Calculated properties

[r²SCAN] Σ83 (735)[11-2] symmetric tilt grain boundary in rock-salt MgO (remark: not checked against measurements): grain boundary energy = 2.600 J/m², excess volume per area = 0.59 Å
[GGA-PBEsol] (31-44) twin in hexagonal close-packed rhenium (remark: the same calculation in r2SCAN missed its lab check; may depend on the cell's size): grain boundary energy = 1.850 J/m²
[RPBE] Σ89 (13 3 0)[001] symmetric tilt grain boundary in bcc W (remark: the same calculation in r2SCAN missed its lab check): grain boundary energy = 2.385 J/m²
[RPBE] Σ77 (8-23)[11-2] symmetric tilt grain boundary in fcc Al (remark: the same calculation in r2SCAN missed its lab check): grain boundary energy = 0.431 J/m²
[r²SCAN] the Σ11 (332)[1-10] symmetric tilt grain boundary in CsCl-type NiAl (remark: not checked against measurements): grain boundary energy = 0.906 J/m², excess volume per area = 0.32 Å
[GGA-PBEsol] the Σ33 (225)[1-10] symmetric tilt grain boundary in CsCl-type RuAl (remark: not checked against measurements; a lower structure may exist): grain boundary energy = 1.358 J/m²
[RPBE] the (32-54) twin boundary in hcp Ru (remark: the same calculation in r2SCAN missed its lab check): grain boundary energy = 1.985 J/m²
[GGA-PBEsol] Σ61 (954)[-111] symmetric tilt grain boundary in fcc Cu (remark: the same calculation in r2SCAN missed its lab check; a lower structure may exist): grain boundary energy = 0.919 J/m²
[GGA-PBEsol] Σ3 (22-1)_1/(001)_2 ATGB (rotation axis [1-10]) in diamond-cubic C (remark: not checked against measurements; a lower structure may exist): grain boundary energy = 3.466 J/m²
[r²SCAN] Σ33 (225)[1-10] symmetric tilt grain boundary in bcc Mo (remark: this method missed its lab check): grain boundary energy = 1.783 J/m², excess volume per area = 0.23 Å
[GGA-PBEsol] asymmetric 40.5° grain boundary (5 -14 3)/(-5 -13 6) (Σ23) in CsCl-type OsAl (remark: not checked against measurements; a lower structure may exist): grain boundary energy = 1.6 J/m²
[RPBE] WC(20-25) twin GB (WC prototype) (remark: not checked against measurements; a lower structure may exist): grain boundary energy = 2.672 J/m²